bare Ru(0001) versus amorphous Al2O3 with 7.2 OH per nm², initial uptake of trimethylaluminium after the inhibitor aniline (100 Pa; a layer with a one-molecule gap in each cell wherever it stays), precursor at 10 Pa
functional: transition-state theory on rev-vdW-DF2//r2SCAN+rVV10 (no better than guessing on published processes)
remark: this method missed its lab check on sticking probabilities; first steps on ideal surfaces, not a film's selectivity; one patch of a glass that a learned potential made; the slab has a lower form; this approach missed its lab check on selectivity; uptake on Ru(0001) may be too high
log10[uptake rate on Ru(0001) / uptake rate on Al2O3] at 150 °C: 0.0
log10[uptake rate on Ru(0001) / uptake rate on Al2O3] at 250 °C: 0.0
log10[uptake rate on Ru(0001) / uptake rate on Al2O3] at 350 °C: 0.0